At the PBEsol level, a sheet of HfVSiGeTe8 shows a largest spin moment on one atom of 1.241 μB.